Calculated properties

Calculations on K₃DyV₂O₈ [P-3m1] with DFT (r2SCAN) yield a minimum V–O interatomic distance of 1.64 Å, a minimum Dy–O interatomic distance of 2.24 Å and a minimum K–O interatomic distance of 2.55 Å.
Calculations on C20H16CoN6O10 [P-1] with r2SCAN+rVV10 yield a minimum O–H interatomic distance of 0.98 Å, a minimum N–H interatomic distance of 1.03 Å, a minimum C–H interatomic distance of 1.08 Å, a minimum C–O interatomic distance of 1.24 Å, a minimum C–N interatomic distance of 1.33 Å and a first-neighbor distance r(C–C) of 1.38 Å.
With r2SCAN+rVV10, we obtain for RbSe6 [C2/c] a first-neighbor distance r(Se–Se) of 2.34 Å and a minimum Rb–Se interatomic distance of 3.43 Å.
Calculations on TaNb2VN [P4/mmm] with DFT (r2SCAN) yield a minimum V–N interatomic distance of 1.86 Å, a minimum Nb–N interatomic distance of 2.22 Å and a minimum Ta–Nb interatomic distance of 2.90 Å.
Calculations on NaPb₂ICl₄ [C2/m] with r2SCAN+rVV10 yield a minimum Na–Cl interatomic distance of 2.85 Å, a minimum Pb–Cl interatomic distance of 2.85 Å and a minimum Pb–I interatomic distance of 3.33 Å.
With r2SCAN+U, we obtain for Cs₂PuO₂Cl₄ [C2/m] a minimum Pu–O interatomic distance of 1.74 Å, a minimum Pu–Cl interatomic distance of 2.68 Å and a minimum Cs–Cl interatomic distance of 3.56 Å.
With DFT (r2SCAN), we obtain for PtCu₂ [C2/m] a minimum Pt–Cu interatomic distance of 2.56 Å and a first-neighbor distance r(Cu–Cu) of 2.59 Å.
With DFT (r2SCAN), we obtain for Ba₂PuZrO₆ [Fm-3m] a minimum Zr–O interatomic distance of 2.10 Å, a minimum Pu–O interatomic distance of 2.20 Å and a minimum Ba–O interatomic distance of 3.04 Å.
With r2SCAN+U, we obtain for PbCo₂(HPO₄)(PO₄)(OH)·H₂O [P2₁/m] a minimum H–O interatomic distance of 0.96 Å, a minimum P–O interatomic distance of 1.53 Å, a minimum Co–O interatomic distance of 2.00 Å and a minimum Pb–O interatomic distance of 2.39 Å.
With r2SCAN+rVV10, we obtain for RaUBr₆ [Cc] a minimum U–Br interatomic distance of 2.74 Å and a minimum Ra–Br interatomic distance of 3.29 Å.
With DFT (r2SCAN), we obtain for FeCo₄Pt₅ [Pmmm] a first-neighbor distance r(Co–Co) of 2.63 Å, a minimum Co–Pt interatomic distance of 2.65 Å and a minimum Fe–Pt interatomic distance of 2.67 Å.
Calculations on LaMg₂Ga₄ [Immm] with DFT (r2SCAN) yield a first-neighbor distance r(Ga–Ga) of 2.49 Å, a minimum Mg–Ga interatomic distance of 2.71 Å and a minimum La–Ga interatomic distance of 3.26 Å.
With DFT (r2SCAN), we obtain for Ti₂Ta [P6/mmm] a first-neighbor distance r(Ta–Ta) of 2.73 Å and a first-neighbor distance r(Ti–Ti) of 2.73 Å.
With r2SCAN+rVV10, we obtain for C₈H₂₄AlGe₂P [P-1] a minimum C–H interatomic distance of 1.09 Å, a minimum Ge–C interatomic distance of 1.94 Å, a minimum Al–C interatomic distance of 1.97 Å and a minimum Ge–P interatomic distance of 2.31 Å.
With DFT (r2SCAN), we obtain for LaFeN₃ [P-1] a first-neighbor distance r(N–N) of 1.26 Å, a minimum Fe–N interatomic distance of 1.78 Å and a minimum La–N interatomic distance of 2.53 Å.
Calculations on HoNiAl [P-62m] with DFT (r2SCAN) yield a minimum Ni–Al interatomic distance of 2.50 Å and a minimum Ho–Ni interatomic distance of 2.82 Å.
Calculations on MnCr₂V₃(PO₄)₆ [P1] with r2SCAN+U yield a minimum P–O interatomic distance of 1.49 Å, a minimum V–O interatomic distance of 1.83 Å, a minimum Cr–O interatomic distance of 2.02 Å and a minimum Mn–O interatomic distance of 2.02 Å.
Calculations on La₂Ir₂Zn₃ [C2/m] with DFT (r2SCAN) yield a minimum Ir–Zn interatomic distance of 2.56 Å and a minimum La–Ir interatomic distance of 2.90 Å.
With DFT (r2SCAN), we obtain for CeAcVN₄ [Cmcm] a minimum V–N interatomic distance of 1.77 Å, a minimum Ce–N interatomic distance of 2.11 Å and a minimum Ac–N interatomic distance of 2.67 Å.
With DFT (r2SCAN), we obtain for BaPt₂InSn [P2₁/m] a minimum Pt–Sn interatomic distance of 2.70 Å, a minimum Pt–In interatomic distance of 2.76 Å and a minimum Ba–Pt interatomic distance of 3.19 Å.
With DFT (r2SCAN), we obtain for Sc₆PtAu₅ [Immm] a minimum Sc–Pt interatomic distance of 2.86 Å and a minimum Sc–Au interatomic distance of 2.89 Å.
Calculations on Ca8In2Si [Immm] with DFT (r2SCAN) yield a minimum Ca–Si interatomic distance of 2.98 Å, a minimum Ca–In interatomic distance of 3.36 Å and a first-neighbor distance r(Ca–Ca) of 3.39 Å.
With DFT (r2SCAN), we obtain for Ag₂HgSF₂ [Cmcm] a minimum Ag–F interatomic distance of 2.14 Å and a minimum Hg–S interatomic distance of 2.39 Å.
With r2SCAN+U+rVV10, we obtain for RbAgMoBr₆ [C2/c] a minimum Mo–Br interatomic distance of 2.58 Å, a minimum Ag–Br interatomic distance of 2.63 Å and a minimum Rb–Br interatomic distance of 3.36 Å.
Calculations on C12H11BrN2O2S [P-1] with r2SCAN+rVV10 yield a minimum H–O interatomic distance of 0.98 Å, a minimum H–N interatomic distance of 1.03 Å, a minimum C–H interatomic distance of 1.08 Å, a minimum C–O interatomic distance of 1.24 Å, a minimum C–N interatomic distance of 1.33 Å and a first-neighbor distance r(C–C) of 1.37 Å.
With r2SCAN+U, we obtain for RbPb₂UBr₈ [P2/m] a minimum U–Br interatomic distance of 2.92 Å, a minimum Pb–Br interatomic distance of 2.96 Å and a minimum Rb–Br interatomic distance of 3.33 Å.
With DFT (r2SCAN), we obtain for BaRh6Si4 [P-6m2] a minimum Rh–Si interatomic distance of 2.46 Å and a minimum Ba–Rh interatomic distance of 3.14 Å.
Calculations on YSc8 [I4/mmm] with DFT (r2SCAN) yield a first-neighbor distance r(Sc–Sc) of 3.24 Å and a minimum Y–Sc interatomic distance of 3.38 Å.
With DFT (r2SCAN), we obtain for Zr₃MnNi₈ [R3m] a first-neighbor distance r(Ni–Ni) of 2.38 Å, a minimum Zr–Ni interatomic distance of 2.71 Å and a minimum Mn–Ni interatomic distance of 2.73 Å.
With r2SCAN+rVV10, we obtain for C24H28B2CaN16O2 [P-1] a minimum O–H interatomic distance of 0.99 Å, a minimum C–H interatomic distance of 1.08 Å, a minimum C–N interatomic distance of 1.32 Å, a minimum B–N interatomic distance of 1.54 Å and a minimum Ca–O interatomic distance of 2.31 Å.
With DFT (r2SCAN), we obtain for BaAg2ZnIn [Imm2] a minimum Ag–Zn interatomic distance of 2.67 Å, a minimum Zn–In interatomic distance of 2.77 Å and a minimum Ba–Ag interatomic distance of 3.51 Å.
With r2SCAN+rVV10, we obtain for ordered Cs₀.₅K₀.₅BaI₃ [R3] a minimum Ba–I interatomic distance of 3.39 Å, a minimum K–I interatomic distance of 3.52 Å and a minimum Cs–I interatomic distance of 3.75 Å.